- Ba$_{4}$AuSb$_{2}$ in R$\bar{3}$m, rhombohedral: r2SCAN+rVV10 plasma frequency 1.86 eV, rms Fermi velocity 3.00 ×10⁵ m/s, resistivity times mean free path 46.1 ×10⁻¹⁶ Ω m², lowest plasma frequency 1.79 eV, highest plasma frequency 1.99 eV, resistivity times mean free path along best axis 44.2 ×10⁻¹⁶ Ω m²
- RbNaHg$_{4}$ in P6/mmm, hexagonal: r2SCAN plasma frequency 4.36 eV, rms Fermi velocity 7.50 ×10⁵ m/s, resistivity times mean free path 20.3 ×10⁻¹⁶ Ω m², lowest plasma frequency 3.75 eV, highest plasma frequency 4.63 eV, resistivity times mean free path along best axis 18.2 ×10⁻¹⁶ Ω m²
- Ce$_{6}$NbO$_{12}$ in R$\bar{3}$, rhombohedral: r2SCAN+U plasma frequency 0.21 eV, rms Fermi velocity 0.14 ×10⁵ m/s, resistivity times mean free path 166 ×10⁻¹⁶ Ω m², lowest plasma frequency 0.20 eV, highest plasma frequency 0.21 eV, resistivity times mean free path along best axis 158 ×10⁻¹⁶ Ω m²
- BaCaPd$_{8}$B$_{2}$ in P6/mmm, hexagonal: r2SCAN plasma frequency 3.39 eV, rms Fermi velocity 4.86 ×10⁵ m/s, resistivity times mean free path 22.6 ×10⁻¹⁶ Ω m², lowest plasma frequency 3.03 eV, highest plasma frequency 4.03 eV, resistivity times mean free path along best axis 16.7 ×10⁻¹⁶ Ω m²
- NiV$_{2}$S$_{6}$ in C2/m, monoclinic: r2SCAN+rVV10 plasma frequency 2.15 eV, rms Fermi velocity 4.03 ×10⁵ m/s, resistivity times mean free path 46.5 ×10⁻¹⁶ Ω m², lowest plasma frequency 0.44 eV, highest plasma frequency 3.51 eV, resistivity times mean free path along best axis 18.6 ×10⁻¹⁶ Ω m²
- Ba$_{3}$Y$_{2}$ReO$_{9}$ in P$\bar{3}$m1, trigonal: r2SCAN plasma frequency 0.41 eV, rms Fermi velocity 0.93 ×10⁵ m/s, resistivity times mean free path 297 ×10⁻¹⁶ Ω m², lowest plasma frequency 0.27 eV, highest plasma frequency 0.46 eV, resistivity times mean free path along best axis 242 ×10⁻¹⁶ Ω m²
- Mg3Rh2PdIn3 in P-62m: r2SCAN plasma frequency 4.80 eV, rms Fermi velocity 6.29 ×10⁵ m/s, resistivity times mean free path 14.1 ×10⁻¹⁶ Ω m², lowest plasma frequency 3.99 eV, highest plasma frequency 5.16 eV, resistivity times mean free path along best axis 12.8 ×10⁻¹⁶ Ω m²
- Cu$_{4}$FeSe$_{4}$ in I$\bar{4}$2m, tetragonal: r2SCAN plasma frequency 2.84 eV, rms Fermi velocity 4.48 ×10⁵ m/s, resistivity times mean free path 30.4 ×10⁻¹⁶ Ω m², lowest plasma frequency 2.75 eV, highest plasma frequency 2.89 eV, resistivity times mean free path along best axis 29.4 ×10⁻¹⁶ Ω m²
- ZrPdGa in P$\bar{6}$m2, hexagonal: r2SCAN plasma frequency 4.54 eV, rms Fermi velocity 4.68 ×10⁵ m/s, resistivity times mean free path 12.3 ×10⁻¹⁶ Ω m², lowest plasma frequency 3.24 eV, highest plasma frequency 6.40 eV, resistivity times mean free path along best axis 6.11 ×10⁻¹⁶ Ω m²
- La$_{2}$Pd$_{4}$InSb$_{3}$ in P$\bar{4}$m2, tetragonal: r2SCAN plasma frequency 3.97 eV, rms Fermi velocity 5.96 ×10⁵ m/s, resistivity times mean free path 19.6 ×10⁻¹⁶ Ω m², lowest plasma frequency 3.31 eV, highest plasma frequency 4.27 eV, resistivity times mean free path along best axis 17.0 ×10⁻¹⁶ Ω m²
- CuGaGe13Si17 in Pm: r2SCAN plasma frequency 1.46 eV, rms Fermi velocity 4.11 ×10⁵ m/s, resistivity times mean free path 108 ×10⁻¹⁶ Ω m², lowest plasma frequency 0.24 eV, highest plasma frequency 2.36 eV, resistivity times mean free path along best axis 43.2 ×10⁻¹⁶ Ω m²
- Cu$_{6}$Zn$_{2}$Ge in P$\bar{1}$, triclinic: r2SCAN plasma frequency 7.22 eV, rms Fermi velocity 9.90 ×10⁵ m/s, resistivity times mean free path 9.85 ×10⁻¹⁶ Ω m², lowest plasma frequency 7.03 eV, highest plasma frequency 7.42 eV, resistivity times mean free path along best axis 9.12 ×10⁻¹⁶ Ω m²
- Mn$_{5}$Pd$_{4}$Pt in Pmmm, orthorhombic: r2SCAN plasma frequency 2.65 eV, rms Fermi velocity 5.99 ×10⁵ m/s, resistivity times mean free path 45.2 ×10⁻¹⁶ Ω m², lowest plasma frequency 2.53 eV, highest plasma frequency 2.84 eV, resistivity times mean free path along best axis 38.6 ×10⁻¹⁶ Ω m²
- CaCoC$_{2}$ in Amm2, orthorhombic: r2SCAN plasma frequency 0.74 eV, rms Fermi velocity 1.46 ×10⁵ m/s, resistivity times mean free path 151 ×10⁻¹⁶ Ω m², lowest plasma frequency 0.25 eV, highest plasma frequency 0.94 eV, resistivity times mean free path along best axis 104 ×10⁻¹⁶ Ω m²
- Sc$_{2}$CoIr in P4/mmm, tetragonal: r2SCAN plasma frequency 4.00 eV, rms Fermi velocity 6.44 ×10⁵ m/s, resistivity times mean free path 20.8 ×10⁻¹⁶ Ω m², lowest plasma frequency 3.58 eV, highest plasma frequency 4.73 eV, resistivity times mean free path along best axis 15.9 ×10⁻¹⁶ Ω m²
- HfZr$_{3}$Nb in P$\bar{1}$, triclinic: r2SCAN plasma frequency 2.74 eV, rms Fermi velocity 2.31 ×10⁵ m/s, resistivity times mean free path 16.6 ×10⁻¹⁶ Ω m², lowest plasma frequency 2.41 eV, highest plasma frequency 3.05 eV, resistivity times mean free path along best axis 14.3 ×10⁻¹⁶ Ω m²
- Mg$_{7}$InSn$_{2}$ in I4/mmm, tetragonal: r2SCAN plasma frequency 3.42 eV, rms Fermi velocity 7.74 ×10⁵ m/s, resistivity times mean free path 34.2 ×10⁻¹⁶ Ω m², lowest plasma frequency 2.31 eV, highest plasma frequency 3.85 eV, resistivity times mean free path along best axis 27.5 ×10⁻¹⁶ Ω m²
- Y$_{3}$CoIn in P$\bar{1}$, triclinic: r2SCAN plasma frequency 1.69 eV, rms Fermi velocity 2.18 ×10⁵ m/s, resistivity times mean free path 40.6 ×10⁻¹⁶ Ω m², lowest plasma frequency 1.18 eV, highest plasma frequency 2.15 eV, resistivity times mean free path along best axis 26.5 ×10⁻¹⁶ Ω m²
- MgGa$_{2}$P$_{2}$ in P6$_{3}$/mmc, hexagonal: r2SCAN plasma frequency 1.54 eV, rms Fermi velocity 5.78 ×10⁵ m/s, resistivity times mean free path 122 ×10⁻¹⁶ Ω m², lowest plasma frequency 1.31 eV, highest plasma frequency 1.92 eV, resistivity times mean free path along best axis 81.5 ×10⁻¹⁶ Ω m²
- CaNi$_{8}$In$_{3}$ in R3m, rhombohedral: r2SCAN plasma frequency 2.63 eV, rms Fermi velocity 2.11 ×10⁵ m/s, resistivity times mean free path 16.0 ×10⁻¹⁶ Ω m², lowest plasma frequency 1.34 eV, highest plasma frequency 3.08 eV, resistivity times mean free path along best axis 11.9 ×10⁻¹⁶ Ω m²
- PdPt$_{4}$Au in P4/mmm, tetragonal: r2SCAN plasma frequency 6.15 eV, rms Fermi velocity 4.17 ×10⁵ m/s, resistivity times mean free path 6.67 ×10⁻¹⁶ Ω m², lowest plasma frequency 5.46 eV, highest plasma frequency 6.47 eV, resistivity times mean free path along best axis 5.96 ×10⁻¹⁶ Ω m²
- Ni$_{13}$Pt$_{3}$ in Amm2, orthorhombic: r2SCAN plasma frequency 5.50 eV, rms Fermi velocity 3.27 ×10⁵ m/s, resistivity times mean free path 7.30 ×10⁻¹⁶ Ω m², lowest plasma frequency 5.46 eV, highest plasma frequency 5.53 eV, resistivity times mean free path along best axis 7.06 ×10⁻¹⁶ Ω m²
- ZrFe$_{3}$ in P6$_{3}$/mmc, hexagonal: r2SCAN plasma frequency 2.95 eV, rms Fermi velocity 3.08 ×10⁵ m/s, resistivity times mean free path 18.6 ×10⁻¹⁶ Ω m², lowest plasma frequency 2.92 eV, highest plasma frequency 2.96 eV, resistivity times mean free path along best axis 18.2 ×10⁻¹⁶ Ω m²
- SrAg3Ga2 in C2/m: r2SCAN plasma frequency 4.46 eV, rms Fermi velocity 6.11 ×10⁵ m/s, resistivity times mean free path 16.3 ×10⁻¹⁶ Ω m², lowest plasma frequency 3.82 eV, highest plasma frequency 5.10 eV, resistivity times mean free path along best axis 13.2 ×10⁻¹⁶ Ω m²
- Hf4AuC2Sb in P-6m2: r2SCAN plasma frequency 3.82 eV, rms Fermi velocity 4.02 ×10⁵ m/s, resistivity times mean free path 15.3 ×10⁻¹⁶ Ω m², lowest plasma frequency 3.30 eV, highest plasma frequency 4.06 eV, resistivity times mean free path along best axis 14.5 ×10⁻¹⁶ Ω m²
- RhPd3Ge4 in Pm: r2SCAN plasma frequency 4.22 eV, rms Fermi velocity 6.62 ×10⁵ m/s, resistivity times mean free path 19.1 ×10⁻¹⁶ Ω m², lowest plasma frequency 3.09 eV, highest plasma frequency 4.84 eV, resistivity times mean free path along best axis 15.6 ×10⁻¹⁶ Ω m²
- LuNiZn4 in P-6m2: r2SCAN plasma frequency 4.83 eV, rms Fermi velocity 5.37 ×10⁵ m/s, resistivity times mean free path 12.5 ×10⁻¹⁶ Ω m², lowest plasma frequency 4.44 eV, highest plasma frequency 5.52 eV, resistivity times mean free path along best axis 10.2 ×10⁻¹⁶ Ω m²
- Ir$_{2}$PdGa$_{3}$ in P4/mmm, tetragonal: r2SCAN plasma frequency 5.87 eV, rms Fermi velocity 9.51 ×10⁵ m/s, resistivity times mean free path 13.9 ×10⁻¹⁶ Ω m², lowest plasma frequency 5.40 eV, highest plasma frequency 6.71 eV, resistivity times mean free path along best axis 11.2 ×10⁻¹⁶ Ω m²
- Mn$_{6}$CoIr in Amm2, orthorhombic: r2SCAN plasma frequency 2.61 eV, rms Fermi velocity 2.78 ×10⁵ m/s, resistivity times mean free path 21.7 ×10⁻¹⁶ Ω m², lowest plasma frequency 2.00 eV, highest plasma frequency 3.40 eV, resistivity times mean free path along best axis 13.9 ×10⁻¹⁶ Ω m²
- Y$_{12}$Co$_{6}$Bi in Im$\bar{3}$, cubic: r2SCAN plasma frequency 1.10 eV, rms Fermi velocity 1.54 ×10⁵ m/s, resistivity times mean free path 70.3 ×10⁻¹⁶ Ω m², spin polarisation of current 90 %
- Sc$_{2}$BiTe in Pbcm, orthorhombic: r2SCAN+rVV10 plasma frequency 3.00 eV, rms Fermi velocity 4.35 ×10⁵ m/s, resistivity times mean free path 24.1 ×10⁻¹⁶ Ω m², lowest plasma frequency 2.55 eV, highest plasma frequency 3.64 eV, resistivity times mean free path along best axis 16.2 ×10⁻¹⁶ Ω m²
- Ca2MnIr3Ga4 in P-4m2: r2SCAN plasma frequency 3.03 eV, rms Fermi velocity 3.75 ×10⁵ m/s, resistivity times mean free path 21.3 ×10⁻¹⁶ Ω m², lowest plasma frequency 2.00 eV, highest plasma frequency 3.43 eV, resistivity times mean free path along best axis 17.0 ×10⁻¹⁶ Ω m²